Simulation summary

decomposition of adsorbed SiClF$_3$ to adsorbed SiF$_3$ and adsorbed Cl on the silicon-terminated (10$\bar{1}$1) face of hexagonal MoSi$_2$
functional: rev-vdW-DF2
remark: not checked against measurements
energy change of the surface reaction, each species adsorbed on its own: -0.83 eV

surface reaction Mo(NH$_2$)I$_2$(ads) → Mo(NH)I$_2$(ads) + H(ads) on the Mo/N-terminated (001) plane of β-Mo$_2$N
functional: rev-vdW-DF2
remark: this method puts whole depositions too far uphill; the program warned about an electronic state
energy change of the surface reaction, each species adsorbed on its own: 0.05 eV

bare Ru(0001), reaction AlMe3 → C3H8Al* + H* (by C-H scission; AlMe3 = trimethylaluminium), 1.01 nm² cell
functional: r2SCAN+rVV10
remark: not checked against measurements; other bonds change too
reaction energy from the separated reactants to the adsorbed products: -3.08 eV

amorphous HfO$_2$ with 6.7 OH per 100 Å² of surface, reaction O-H* + MoCl5 → O-MoCl4* + HCl at a full inhibitor layer of (dimethylamino)trimethylsilane (bound by SiMe3(NMe2) + H* → SiC3H9* + C2H7N; 2.5 per nm²), less one molecule per cell,, slab cell with a surface area of 1.19 nm²
functional: r2SCAN+rVV10
remark: not checked against measurements; one patch of a glass that a learned potential made
reaction energy between isolated reactants and isolated products: -1.51 eV

H elimination from cyclo[CH$_2$CH$_2$CHCHCH]* to give CpH* and H* on the Al/Sc-terminated (111) facet of Al$_3$Sc
functional: r2SCAN+rVV10//rev-vdW-DF2
remark: not checked against measurements
energy change of the surface reaction, each species adsorbed on its own: -0.24 eV

the reaction SiClOC(CH3)(CHC(CH3)(O))* → acac* + SiCl* on Si-terminated CoSi2(111), acac: acetylacetonate
functional: r2SCAN+rVV10//rev-vdW-DF2
remark: not checked against measurements
energy change of the surface reaction, each species adsorbed on its own: 0.39 eV

splitting of Rh(CH$_2$CHCH$_2$)(CO)$_2$* into co-products Rh(CO)$_2$* and CH$_2$CHCH$_2$* on the (211) face of rhodium
functional: rev-vdW-DF2
remark: this method puts whole depositions too far uphill
energy change of the surface reaction, each species adsorbed on its own: -0.41 eV

pristine Mo(110) surface, reaction Cl* + SiMe3* → SiMe3Cl (ligand's removal by a reducing agent's fragment; following SiMe3Cl → SiMe3* + Cl*; the grafted Si is bonded to three Mo of the surface), lateral cell area of 1.12 nm²
functional: RPBE//r2SCAN+rVV10
remark: not checked against measurements
net reaction energy to the desorbed, separated products: 0.82 eV
E$_{rxn}$, adsorbed final state, no desorption: 1.15 eV
energy cost of desorbing the gaseous product from the surface: -0.32 eV

W(110) at a terrace loading of 3.5 Cl/nm², etch step *WCl4 + *Cl → WCl5(g) (the W is an adatom, and takes Cl from the terrace), A = 1.13 nm² per surface cell
functional: r2SCAN+rVV10
remark: not checked against measurements; the open-shell product is less sure
energy change of reaction through to fully separated products: 6.87 eV
desorption energy of the gaseous reaction product: 6.01 eV
E$_{des}$ of the product from its lowest-energy adsorbed state found: 6.06 eV

CCF* → CF* + C* on Ir(111)
functional: rev-vdW-DF2
remark: not checked against measurements
energy change of the surface reaction, each species adsorbed on its own: -1.06 eV

amorphous SiO$_2$ with 4.1×10¹⁴ OH/cm², reaction O-H* + O-AlCl2* → (O)2AlCl* + HCl (later ligand exchange; following O-H* + AlCl3 → O-AlCl2* + HCl; the grafted Al is bonded to one O and one OH of the surface), lateral cell area of 1.45 nm²
functional: r2SCAN+rVV10
remark: not checked against measurements; one patch of a glass that a learned potential made; other bonds change too
net reaction energy to the desorbed, separated products: 1.88 eV
E$_{rxn}$, adsorbed final state, no desorption: 0.95 eV
energy cost of desorbing the gaseous product from the surface: 0.93 eV

Si(100) (2×1) reconstructed surface with every dimer atom capped by one H, reaction Si-H* + SiMe3(NMe2) → Si-SiMe3* + HNMe2 (SiMe3(NMe2) = (dimethylamino)trimethylsilane), slab cell with a surface area of 1.18 nm²
functional: rev-vdW-DF2//r2SCAN+rVV10
remark: not checked against measurements
reaction energy from the separated reactants to the adsorbed products: -0.25 eV
reaction energy between isolated reactants and isolated products: 0.04 eV
reaction energy for desorption of the gaseous product: 0.29 eV